First-principles data

Crystal	Space group	System	Theory	Computed VBM–CBM gap [eV]
tin zirconium hafnium oxide Sn₂ZrHfO₆	Pmm2	lattice parameters set to Ge₂ZrHfO₆ values	DFT-PBEsol	1.2
indium aluminum antimonide InAlSb₂	R3m	-	DFT-r2SCAN	0.8
cadmium zinc vanadium sulfide CdZnV₂S₇	C2	-	HSEsol	1.2
cubic perovskite caesium calcium fluoride	Pm3̄m	-	HSE03	8.9